rhombohedral Cs6OBr3 (R-3c, rhombohedral) was studied in r2SCAN+rVV10, where its mean Bader basin volume (Cs) equals 43.2 Å³, its mean Bader basin volume (O) equals 19.0 Å³ and its mean Bader basin volume (Br) equals 47.6 Å³.

Within r2SCAN+rVV10, tetragonal CsRbGeI4 (I4mm, tetragonal) is found to have a mean Bader basin volume (Cs) of 41.0 Å³, a mean Bader basin volume (Rb) of 32.2 Å³, a mean Bader basin volume (Ge) of 18.5 Å³ and a mean Bader basin volume (I) of 52.3 Å³.

orthorhombic Cu2Si (Cmcm, orthorhombic) was studied in r2SCAN, where its mean Bader basin volume (Cu) equals 11.2 Å³ and its mean Bader basin volume (Si) equals 13.3 Å³.

orthorhombic K2NiMo2O8 (Cmce, orthorhombic) was studied in r2SCAN+U, where its mean Bader basin volume (K) equals 21.2 Å³, its mean Bader basin volume (Ni) equals 8.5 Å³, its mean Bader basin volume (Mo) equals 11.1 Å³ and its mean Bader basin volume (O) equals 17.6 Å³.